Calculated properties

Crystal & Symmetry & Method & Static birefringence Δn (IPA) & Index of refraction n(λ → ∞) at the independent-particle level \\
\hline
Sr$_{3}$SbAs & R-3, #148 & r2SCAN with independent particles and r2SCAN's gap, at long wavelengths & 0.085 & 2.69 \\